DFT results

Formula, Space group, Case, Functional, Remark, Result
GaInS2, -, "ultrathin sheet, biaxial strain ε∥ = +0.5%", DFT (PBEsol), doubtful, ionisation energy 6.51 eV
tetragonal CrLa2O4, I4/mmm, -, AM05, -, calculated band gap Eg 0.00 eV